Simulation summary

low-density non-crystalline InGaZnO4 (mass density 5.24 g/cm³), In atom (bonded to 4 O and 1 H; to 5 O without the defect; 1.97 Å from the defect) at an O vacancy holding one H (charge +1; as H on metal; the missing O was bonded to 1 In, 1 Ga and 1 Zn; nearest metals Zn at 1.9 Å, In at 2.2 Å, Zn at 2.7 Å, Ga at 2.9 Å and In at 3.2 Å)
functional: r²SCAN
remark: such values missed their lab check, which had only other elements; a learned potential made the glass
¹¹⁵In quadrupolar coupling constant C_Q: 214 MHz
electric field gradient asymmetry parameter: 0.20

amorphous oxide with a metal composition of In:Ga:Zn = 3:1:1, In atom (bonded to 6 O; 2.55 Å from the defect) at an O vacancy holding two H (charge +2; as one H on metal and a hydroxyl; the missing O was bonded to 3 In; nearest metals In at 1.8 Å, In at 2.5 Å, In at 2.7 Å, Zn at 3.3 Å and In at 3.5 Å)
functional: HSE06 on r2SCAN geometries
remark: such values missed their lab check, which had only other elements; a learned potential made the glass
¹¹⁵In quadrupolar coupling constant C_Q: 100 MHz

amorphous In-Ga oxide (In:Ga = 3:1), In atom (bonded to 5 O at 2.06 to 2.27 Å), defect-free, quenched sample 2
functional: LAK on r2SCAN geometries
remark: such values missed their lab check, which had only other elements; a learned potential made the glass
¹¹⁵In quadrupolar coupling constant C_Q: -271 MHz

amorphous oxide with a metal composition of In:Ga:Zn = 2:2:1, In atom (bonded to 5 O; 3.08 Å from the defect) at interstitial H (charge -1; as H on metal; nearest metals In at 1.9 Å, In at 2.0 Å, Ga at 2.6 Å, Ga at 3.1 Å and In at 3.1 Å)
functional: HSE06 on r2SCAN geometries
remark: such values missed their lab check, which had only other elements; a learned potential made the glass; usually not the lowest form at this charge
¹¹⁵In quadrupolar coupling constant C_Q: 305 MHz